Simulation summary

Crystal; Space group; System; Theory; Remark; Result
InAl7N8; Cm; interstitial W, an ordered alloy; r2SCAN with HSE06 band edges; "a lower state may be missing; a charge may not be stable; a further charge may be stable"; highest stable charge 6 e
gas-phase reaction Si(CH3)3(OH) → Si(CH2)(CH3)2(OH) + H; -; -; PBE0-D3(BJ); not checked against measurements; "reaction enthalpy at 298 K 410.8 kJ/mol; reaction entropy at 298 K and 1 bar 127 J/(mol K)"
electron-induced dipolar dissociation of gaseous CF₃CF₂CH₃ into CH₃CF₂⁺ and CF₃⁻; -; parent molecule: 1,1,1,2,2-pentafluoropropane; PBE0-D3(BJ)//ωB97X-D3(BJ); not checked against measurements; thermochemical threshold energy at 0 K 10.11 eV
reaction Ir(acac)3* → Ir(CH3C(O)CC(CH3)O)(acac)2* + H* on Ir(111) precovered with 1.9 acac per nm²; -; 1.61 nm² cell, acac: acetylacetonate; r2SCAN+rVV10//rev-vdW-DF2; "the same calculation in rev-vdW-DF2 missed its lab check on clean surfaces' barriers; the barrier may be too high, as the path starts above the reactants' lowest state; it binds differently on the clean surface"; energy of the transition state less that on the clean surface, both relative to the gas 1.61 eV